First-principles data

At the r²SCAN level, LiIn2SbTe2 in I-4m2 (+1.5% biaxial strain in the (110) plane, other dimensions held) (remark: without LO-TO splitting) shows a highest Γ-point phonon frequency of 289 1/cm.
At the PBEsol level, tetragonal Ta4AlW5 in P4/mmm ((001) biaxial strain, ε = -0.5%) (remark: without LO-TO splitting) shows a highest Γ-point phonon frequency of 351 1/cm.